Computed values

LAK on r2SCAN geometries run on amorphous InGaZnO₄ with a low mass density of 5.24 g cm⁻³, O atom (bonded to 2 In, 1 Ga and 1 Zn; 2.79 Å from the defect) at interstitial H (charge -1; as H on metal; nearest metals In at 1.8 Å, Zn at 2.0 Å, Zn at 2.4 Å, Zn at 2.5 Å and In at 3.2 Å) (remark: such values missed their lab check; a learned potential made the glass; usually not the lowest form at this charge) finished: NQCC C_Q for ¹⁷O = 3.81 MHz
rev-vdW-DF2 on r2SCAN+rVV10 geometries run on a-HfO₂, one H2 molecule (remark: not checked against measurements; a learned potential made the glass; for the intact gas, which may also react with the glass) finished: solution energy at the most stable site (relative to the free gas, negative if bound, median of 5 cells) = 0.32 eV
transition-state theory on HSE06-D3(BJ)//r2SCAN+rVV10 run on amorphous SiO₂ with 4.1 OH per 100 Å² of surface, reaction O-[C3H9Si]* + ZnEt2 → O-ZnEt* + [C3H9Si]Et (ZnEt2 = diethylzinc) at a full inhibitor layer of (dimethylamino)trimethylsilane (bound by SiMe3(NMe2) + H* → SiC3H9* + C2H7N; 2.8 per nm²), 10 Pa gas pressure, 1.45 nm² cell (remark: not checked against measurements; one patch of a glass that a learned potential made; the slab has a lower form; with estimated vibrations) finished: log10 of net reaction events per site per second at 150 °C, disregarding competing reactions = -20.2, log10 of net reaction events per site per second at 250 °C, disregarding competing reactions = -16.7, log10 of net reaction events per site per second at 350 °C, disregarding competing reactions = -14.2
r2SCAN+rVV10 run on bare ruthenium(0001), reaction Ru(tmm)(CO)3 → C7H5O3Ru* + H* (by C-H scission; Ru(tmm)(CO)3 = tricarbonyl(trimethylenemethane)ruthenium) at a full inhibitor layer of butylphosphonic acid (bound by BuPO3H2 → PC4H10O3* + ½ H2; 5.7 per nm²), less one molecule per cell,, A = 1.57 nm² per cell (remark: the reference layer relaxed to a lower form) finished: length of the reacting C–H bond in the transition-state structure = 1.58 Å, length of the reacting H–Ru bond in the transition-state structure = 1.62 Å, length of the reacting C–Ru bond in the transition-state structure = 2.07 Å